First-principles data

We ran r2SCAN-D4//PBE0-D3(BJ) on the gas-phase reaction Hf(NMe2)(OH)3 → Hf(NMe2)(OH)2 + OH (remark: not checked against measurements) and found that its bond dissociation enthalpy (BDE) at 298 K is 521.4 kJ mol⁻¹.